Computed values

Crystal & Theory & Distance to the closest Ir atom at the foot of the step [Å] & q_Bader at the step foot [e] & Magnitude of the Hirshfeld spin moment at the step's foot [Bohr magnetons] \\
\hline
a single Cr adatom at a B step (with a triangular microfacet) of Ir(111) & r²SCAN+rVV10 & 2.50 & 0.92 & 3.67 \\